Relaxed structures from a DFT study of Si on In's site at the perfect screw dislocation in InP (F-43m)

They can include metastable forms and reference structures, such as a clean host or a free molecule. Learned potentials proposed many of the starting structures, and made any amorphous part.

The defect in the dipole's cell (In287P288Si, net moment 1 μB), relaxed in r2SCAN:
576
Lattice="22.1075 -20.4519 2.0873 21.4886 20.4519 -2.0897 0 0 16.707" pbc="T T T"
In 31.322 10.634 -1.018
P 14.397 9.725 -0.807
P 28.9 9.829 -0.795
In 14.391 7.169 -0.712
P 26.491 6.428 -0.605
P 21.648 9.806 -0.571
In 16.805 10.592 -0.64
In 24.057 10.678 -0.612
P 16.805 13.147 -0.606
In 26.461 14.107 -0.635
P 19.25 6.376 -0.549
In 21.655 7.25 -0.526
P 24.05 13.236 -0.537
In 19.208 14.023 -0.508
In 19.279 3.824 -0.392
P 19.188 16.577 -0.343
In 21.584 17.464 -0.32
In 42.361 0.418 0.029
P 21.488 20.01 -0.019
In 6.018 0.498 0.11
Si 31.231 0.602 0.231
P 26.804 -3.745 0.398
In 14.7 -3.077 0.41
P 5.915 3.038 0.417
In 29.235 -2.88 0.508
In 37.426 3.76 0.472
P 12.348 -4.051 0.738
P 35.027 2.858 0.697
In 8.324 3.851 0.677
P 31.637 -7.205 0.841
In 12.285 -6.569 0.821
P 8.328 6.418 0.779
In 32.554 7.213 0.928
P 10.75 9.781 1.008
P 32.551 9.778 1.033
In 10.746 7.215 1.124
P 9.838 -7.258 1.188
In 34.036 -6.358 1.222
P 30.117 6.47 1.245
In 13.174 10.59 1.242
P 34.003 -3.77 1.299
In 27.694 10.695 1.322
P 13.23 2.889 1.374
In 30.1 3.941 1.36
P 15.615 6.337 1.412
P 27.697 13.259 1.416
P 11.149 -0.615 1.52
In 18.024 7.202 1.525
In 25.278 7.283 1.487
P 18.02 9.759 1.464
P 25.278 9.841 1.464
In 20.427 10.633 1.521
In 15.585 13.996 1.47
P 4.943 -3.785 1.647
In 36.439 -3.038 1.641
In 7.341 -2.878 1.567
P 27.718 3.028 1.638
In 15.627 3.779 1.576
P 22.872 6.408 1.568
P 20.418 13.189 1.579
In 22.824 14.064 1.571
P 20.492 2.966 1.728
In 22.889 3.852 1.718
P 22.791 16.617 1.751
In 27.738 0.475 1.95
P 36.299 -0.496 2.04
P 25.37 -0.411 2.029
In 13.459 0.381 1.999
In 20.596 0.422 2.044
P 18.204 -0.467 2.102
In 38.719 0.389 2.112
In 2.378 0.456 2.087
P 7.234 -0.357 2.175
P 20.803 -17.485 2.411
In 23.204 -16.598 2.416
P 23.114 -3.83 2.378
In 18.285 -3.016 2.378
In 25.516 -2.947 2.431
P 15.886 -3.896 2.523
P 38.659 2.928 2.523
In 4.716 3.878 2.522
P 23.181 -14.042 2.566
In 18.331 -13.255 2.611
In 25.589 -13.171 2.642
In 20.739 -9.82 2.612
P 20.734 -7.262 2.554
In 23.142 -6.385 2.559
P 15.92 -14.13 2.725
P 18.329 -10.696 2.67
P 25.592 -10.608 2.667
P 28.01 -7.168 2.711
In 15.894 -6.452 2.664
P 30.485 -3.749 2.698
In 11.037 -3.022 2.697
In 27.999 -9.731 2.805
P 9.551 3.123 2.837
In 13.485 -9.865 2.889
P 13.49 -7.309 2.923
In 30.434 -6.329 2.89
In 33.806 3.802 2.861
P 33.786 6.363 2.974
In 9.483 0.587 3.089
In 31.236 0.653 3.097
In 31.332 10.666 3.159
P 35.287 -7.306 3.29
In 8.627 -6.334 3.32
P 11.983 6.346 3.265
P 31.365 3.159 3.407
In 11.987 3.775 3.387
In 28.904 7.29 3.377
P 14.384 9.757 3.376
P 28.909 9.848 3.389
P 8.664 -3.76 3.519
In 32.872 -3.026 3.488
In 14.394 7.195 3.47
In 16.799 10.602 3.539
In 26.46 14.096 3.536
P 19.242 6.358 3.631
P 26.493 6.444 3.571
P 21.645 9.795 3.608
In 24.054 10.669 3.567
P 16.793 13.16 3.573
P 24.05 13.226 3.639
P 37.688 -3.902 3.702
P 16.851 2.92 3.714
In 26.496 3.892 3.709
In 21.648 7.238 3.651
In 19.2 14.031 3.673
In 40.084 -3.02 3.844
In 3.703 -2.95 3.783
P 24.105 3.007 3.821
In 19.259 3.801 3.79
P 19.171 16.586 3.842
In 21.571 17.471 3.866
P 29.035 -0.357 4.025
P 40.006 -0.471 4.138
P 21.817 -0.441 4.14
In 16.897 0.383 4.129
In 24.194 0.461 4.108
P 14.459 -0.488 4.246
P 3.531 -0.415 4.168
In 35.279 0.39 4.248
In 42.394 0.419 4.179
P 21.464 20.017 4.18
In 5.904 0.456 4.251
In 21.9 -2.987 4.447
P 24.423 -17.45 4.485
In 19.577 -16.646 4.527
P 19.502 -3.871 4.474
In 19.524 -6.425 4.64
P 26.748 -3.778 4.568
In 14.635 -3.034 4.585
In 29.151 -2.884 4.646
P 32.951 -0.604 4.612
P 5.94 3.019 4.596
P 19.554 -14.088 4.684
P 26.801 -14.018 4.736
In 21.962 -13.209 4.661
P 21.957 -10.65 4.703
In 24.368 -9.776 4.742
P 17.12 -7.299 4.738
P 24.364 -7.215 4.668
In 37.435 3.782 4.663
In 14.718 -13.273 4.849
In 17.123 -9.854 4.774
In 26.774 -6.339 4.767
In 29.209 -13.166 4.921
P 14.717 -10.721 4.935
P 29.208 -10.61 4.911
P 12.195 -3.779 4.887
P 35.035 2.897 4.87
In 8.323 3.964 4.899
P 31.638 -7.247 5.025
In 12.232 -6.373 4.989
P 8.313 6.497 4.969
In 31.631 -9.807 5.144
In 32.544 7.226 5.106
P 10.751 9.789 5.19
P 32.548 9.788 5.208
In 10.753 7.228 5.3
P 9.834 -7.218 5.368
In 34.086 -6.563 5.392
P 30.123 6.435 5.439
P 34.152 -4.043 5.461
In 13.174 10.59 5.457
In 27.683 10.699 5.5
P 13.213 2.828 5.588
In 30.108 3.876 5.553
P 15.607 6.318 5.589
P 18.017 9.755 5.638
P 25.274 9.834 5.643
P 27.68 13.254 5.598
In 7.364 -2.923 5.72
P 22.87 6.406 5.746
In 18.018 7.194 5.702
In 25.275 7.277 5.669
In 20.426 10.631 5.697
In 15.582 13.989 5.665
In 22.829 14.068 5.746
P 4.952 -3.802 5.819
In 36.502 -3.08 5.813
P 27.707 3.042 5.799
In 15.614 3.752 5.766
P 20.421 13.19 5.753
P 20.494 2.965 5.902
In 22.891 3.852 5.896
P 22.803 16.624 5.922
In 9.458 0.552 6.043
In 27.794 0.501 6.084
P 18.199 -0.479 6.199
P 36.556 -0.543 6.21
P 25.402 -0.397 6.215
In 20.582 0.417 6.182
P 7.118 -0.416 6.304
In 38.891 0.395 6.29
In 2.369 0.453 6.306
In 13.359 0.345 6.434
In 18.271 -3.023 6.536
P 20.806 -17.488 6.586
In 23.205 -16.606 6.589
P 23.114 -3.827 6.565
In 25.515 -2.935 6.615
P 23.182 -14.049 6.741
P 20.735 -7.258 6.739
In 23.142 -6.383 6.741
P 15.875 -3.907 6.655
P 38.685 2.924 6.694
In 4.712 3.875 6.676
In 18.34 -13.246 6.792
In 25.589 -13.176 6.821
P 25.582 -10.619 6.843
In 20.742 -9.816 6.794
In 15.892 -6.461 6.824
P 30.405 -3.8 6.826
P 15.931 -14.112 6.915
P 18.334 -10.687 6.856
P 27.988 -7.205 6.882
P 32.915 -0.593 6.884
In 13.483 -9.861 7.028
In 27.995 -9.764 6.979
P 13.479 -7.304 7.021
P 9.54 2.988 6.968
In 33.742 3.788 7.046
In 30.404 -6.36 7.056
In 11.044 -3.129 7.131
P 33.768 6.354 7.146
In 31.323 10.647 7.341
In 32.831 -3.111 7.4
P 11.967 6.343 7.439
P 35.28 -7.309 7.543
In 8.609 -6.354 7.512
In 11.939 3.777 7.541
In 28.892 7.302 7.538
P 11.153 -0.612 7.612
P 31.33 3.028 7.6
In 14.389 7.173 7.648
P 14.393 9.731 7.561
P 28.898 9.851 7.563
P 8.616 -3.795 7.733
P 26.492 6.431 7.749
In 16.802 10.594 7.718
In 24.061 10.677 7.745
In 26.466 14.102 7.723
P 19.254 6.374 7.809
In 21.661 7.246 7.832
P 21.652 9.803 7.786
P 16.799 13.15 7.757
P 24.053 13.234 7.819
In 19.203 14.025 7.85
P 37.675 -3.912 7.921
P 16.887 2.933 7.897
In 26.506 3.876 7.902
In 40.067 -3.025 8.04
In 3.718 -2.94 7.955
P 24.105 3.003 7.999
In 19.284 3.821 7.969
P 19.178 16.578 8.021
In 21.576 17.462 8.04
P 28.881 -0.428 8.229
In 35.12 0.337 8.157
P 21.767 -0.437 8.314
In 17.11 0.405 8.306
In 24.158 0.454 8.267
P 14.777 -0.532 8.4
P 39.987 -0.483 8.391
P 3.615 -0.401 8.352
In 42.368 0.416 8.393
In 31.209 0.574 8.419
P 21.478 20.007 8.352
In 6.017 0.497 8.467
P 19.477 -3.865 8.648
In 21.879 -2.983 8.621
P 24.416 -17.449 8.667
In 19.591 -16.636 8.705
P 26.74 -3.804 8.743
In 21.968 -13.211 8.837
P 24.358 -7.227 8.847
In 19.509 -6.421 8.817
In 14.704 -3.073 8.765
In 29.151 -2.933 8.838
P 5.915 3.037 8.773
In 37.402 3.742 8.817
P 19.562 -14.083 8.861
P 26.803 -14.019 8.916
P 21.959 -10.654 8.881
In 24.367 -9.784 8.921
P 17.1 -7.29 8.918
In 26.767 -6.358 8.941
In 14.698 -13.257 9.027
In 17.107 -9.85 8.953
P 34.998 2.824 9
In 8.324 3.852 9.032
In 29.205 -13.147 9.132
P 14.69 -10.693 9.112
P 29.211 -10.593 9.101
P 12.352 -4.045 9.093
P 8.328 6.42 9.135
P 31.628 -7.223 9.198
In 12.289 -6.563 9.177
In 31.638 -9.788 9.325
In 32.557 7.228 9.288
P 10.747 9.786 9.367
P 32.554 9.79 9.392
P 9.841 -7.247 9.543
In 10.745 7.22 9.481
In 34.027 -6.378 9.565
P 34.001 -3.796 9.617
P 30.116 6.501 9.611
In 13.165 10.615 9.604
P 13.23 2.891 9.729
In 30.119 3.972 9.688
In 27.7 10.689 9.693
P 15.616 6.339 9.769
In 25.287 7.281 9.846
P 18.02 9.761 9.819
P 25.282 9.838 9.822
P 27.701 13.255 9.777
In 15.569 14.014 9.825
In 7.343 -2.879 9.923
P 11.152 -0.614 9.875
In 15.627 3.78 9.932
P 22.88 6.403 9.927
In 18.025 7.203 9.879
In 20.427 10.633 9.874
P 20.417 13.189 9.933
In 22.823 14.063 9.926
P 4.946 -3.79 10.004
In 36.427 -3.026 9.983
P 27.74 3.017 9.972
P 20.502 2.965 10.088
In 22.902 3.847 10.082
P 22.79 16.616 10.105
P 36.234 -0.49 10.345
In 27.693 0.452 10.297
P 25.324 -0.421 10.396
In 13.462 0.383 10.355
In 20.61 0.421 10.415
In 2.37 0.453 10.45
P 18.215 -0.465 10.464
P 7.236 -0.358 10.53
In 38.667 0.376 10.455
P 23.098 -3.839 10.734
In 18.289 -3.015 10.737
P 20.802 -17.488 10.771
In 23.203 -16.601 10.774
In 25.499 -2.956 10.783
P 23.178 -14.046 10.923
P 20.726 -7.269 10.909
In 23.132 -6.392 10.915
P 15.889 -3.893 10.88
P 38.634 2.917 10.874
In 4.715 3.878 10.879
In 18.325 -13.265 10.966
In 25.586 -13.178 10.999
P 18.325 -10.704 11.025
P 25.585 -10.618 11.022
In 20.734 -9.827 10.968
In 15.898 -6.449 11.021
P 30.449 -3.772 11.012
P 15.915 -14.143 11.073
P 27.997 -7.186 11.062
In 11.04 -3.021 11.053
In 13.489 -9.858 11.246
In 27.993 -9.743 11.161
In 30.416 -6.333 11.24
P 9.552 3.125 11.191
In 33.78 3.759 11.202
P 13.493 -7.303 11.28
In 31.315 0.554 11.318
P 33.783 6.33 11.317
In 9.484 0.589 11.443
In 31.333 10.658 11.521
P 11.983 6.35 11.619
P 35.265 -7.276 11.663
In 8.63 -6.335 11.679
P 31.351 3.079 11.722
In 11.987 3.778 11.741
P 14.38 9.769 11.73
In 32.833 -2.971 11.753
In 14.392 7.205 11.822
In 28.92 7.263 11.764
P 28.915 9.828 11.761
P 8.666 -3.76 11.874
P 26.501 6.436 11.931
In 16.796 10.611 11.889
In 24.055 10.667 11.921
P 16.787 13.169 11.922
In 26.46 14.095 11.891
In 26.528 3.882 12.047
P 19.243 6.357 11.984
In 21.649 7.238 12.003
P 21.646 9.794 11.96
P 24.051 13.224 11.992
In 19.195 14.036 12.023
P 37.653 -3.883 12.065
In 3.702 -2.953 12.137
P 16.854 2.919 12.067
In 19.262 3.8 12.145
In 40.055 -3.015 12.202
P 24.131 3.002 12.183
P 19.162 16.591 12.191
In 21.563 17.472 12.216
P 29.058 -0.348 12.338
P 39.948 -0.468 12.5
P 3.532 -0.418 12.523
P 21.84 -0.438 12.517
In 16.899 0.381 12.485
In 42.349 0.414 12.538
In 24.227 0.456 12.501
P 21.454 20.018 12.525
P 14.46 -0.489 12.601
In 35.145 0.317 12.596
In 5.904 0.455 12.605
P 24.421 -17.451 12.843
P 19.507 -3.872 12.833
In 21.907 -2.986 12.809
In 19.556 -16.654 12.879
P 26.749 -3.78 12.913
In 14.636 -3.035 12.941
P 32.841 -0.666 12.869
P 19.545 -14.095 13.04
In 21.954 -13.214 13.016
P 24.36 -7.218 13.022
In 19.524 -6.427 12.997
In 29.149 -2.863 12.963
P 5.942 3.019 12.951
In 37.4 3.756 13.019
P 26.801 -14.018 13.093
P 21.953 -10.654 13.059
In 17.12 -9.861 13.128
In 24.363 -9.778 13.096
P 17.12 -7.304 13.093
In 26.77 -6.338 13.115
In 14.71 -13.29 13.199
P 12.196 -3.782 13.243
P 35.003 2.848 13.214
In 29.209 -13.162 13.277
P 14.715 -10.734 13.288
P 29.21 -10.605 13.268
In 12.232 -6.377 13.347
In 8.324 3.967 13.253
P 8.315 6.5 13.324
P 31.637 -7.228 13.378
In 31.63 -9.787 13.499
In 32.547 7.185 13.457
P 10.751 9.799 13.542
P 32.547 9.754 13.563
P 9.835 -7.225 13.727
In 10.753 7.236 13.654
In 34.07 -6.481 13.764
P 34.082 -3.955 13.827
P 30.146 6.339 13.816
In 13.17 10.61 13.809
P 13.212 2.827 13.939
In 30.153 3.748 13.91
P 15.607 6.317 13.936
In 27.683 10.695 13.857
In 25.275 7.272 14.021
P 18.017 9.757 13.985
P 25.274 9.83 13.998
In 20.425 10.633 14.046
P 27.679 13.25 13.954
In 15.581 13.999 14.017
In 7.365 -2.924 14.073
In 15.612 3.751 14.115
P 22.869 6.406 14.099
In 18.016 7.196 14.051
P 20.421 13.191 14.1
In 22.829 14.069 14.096
P 4.953 -3.803 14.172
In 36.453 -3.058 14.181
P 27.722 3.038 14.162
In 22.898 3.853 14.244
P 20.499 2.965 14.256
P 22.804 16.625 14.268
In 27.914 0.508 14.435
In 9.459 0.552 14.395
In 20.584 0.417 14.543
P 18.201 -0.481 14.555
P 36.439 -0.524 14.613
P 25.499 -0.385 14.602
P 7.12 -0.417 14.656
In 38.799 0.378 14.656
In 2.361 0.455 14.653
In 13.354 0.344 14.786
P 20.793 -17.49 14.938
In 23.195 -16.607 14.942
P 23.136 -3.819 14.925
In 18.271 -3.026 14.892
P 15.874 -3.914 15.01
In 25.542 -2.928 14.969
P 38.669 2.919 15.049
In 4.71 3.878 15.027
P 23.18 -14.049 15.095
In 18.325 -13.257 15.149
P 20.74 -7.257 15.095
In 23.15 -6.377 15.097
In 25.588 -13.172 15.175
P 18.33 -10.696 15.211
P 25.586 -10.613 15.196
In 20.739 -9.817 15.15
P 27.996 -7.187 15.233
In 15.889 -6.469 15.179
P 30.405 -3.763 15.169
P 15.915 -14.134 15.268
In 27.998 -9.749 15.333
P 9.541 2.988 15.32
In 13.478 -9.879 15.382
P 13.477 -7.319 15.375
In 30.41 -6.326 15.405
In 33.736 3.683 15.415
In 11.042 -3.131 15.484
P 33.739 6.272 15.505
P 32.803 -0.424 15.695
In 32.796 -2.994 15.806
P 11.969 6.342 15.789
P 35.274 -7.286 15.896
In 8.607 -6.356 15.867
In 11.939 3.776 15.892
In 28.9 7.275 15.878
P 11.149 -0.614 15.964
P 8.614 -3.798 16.087
P 31.308 2.784 16.078
P 16.884 2.932 16.246
P 37.668 -3.902 16.269
In 3.718 -2.937 16.303
In 26.505 3.876 16.254
In 40.062 -3.022 16.393
P 24.105 3.003 16.351
P 29.148 -0.3 16.632
In 24.183 0.456 16.616
P 39.977 -0.479 16.729
P 3.617 -0.398 16.696
P 21.787 -0.434 16.667
In 17.101 0.405 16.654
In 35.076 0.354 16.663
P 14.77 -0.536 16.75
P 24.414 -17.447 17.017
P 19.483 -3.867 17.002
In 21.886 -2.981 16.974
In 19.577 -16.64 17.057
P 19.56 -14.084 17.214
In 21.967 -13.205 17.189
P 21.968 -10.645 17.234
P 24.386 -7.201 17.201
In 19.507 -6.425 17.171
P 26.805 -14.015 17.268
In 17.095 -9.865 17.306
In 24.378 -9.764 17.274
P 17.097 -7.301 17.271
In 26.799 -6.316 17.293
In 14.672 -13.299 17.382
In 29.207 -13.14 17.485
P 14.677 -10.725 17.465
P 29.215 -10.584 17.454
In 31.642 -9.774 17.677
